Simulation summary

formula & symmetry & case & theory & result \\
\hline
ZrGeO4 & I41/amd, No. 141 & temp. 600 K & r2SCAN & ω at 50% κph accumulation (100 nm grains) 115 cm-1; ω at 90% κph accumulation (100 nm grains) 316 cm-1 \\
CsBa2Nb3O10 & P4/mmm, No. 123 & negative charge carriers (e⁻) & HSE06 + SOC & Seebeck coefficient at 600 K and a carrier concentration of 1e+18 cm⁻³ -489 μV K⁻¹; Seebeck coefficient at 600 K and a carrier concentration of 1e+19 cm⁻³ -291 μV K⁻¹; Seebeck coefficient at 600 K and a carrier concentration of 1e+20 cm⁻³ -100 μV K⁻¹ \\